An interstitial Ar atom in galena (lead monosulfide) was studied in r²SCAN+rVV10, where its nearest-neighbour distance d<sub>NN</sub> of Ar (neighbour: Pb), charge 0 equals 2.91 angstrom.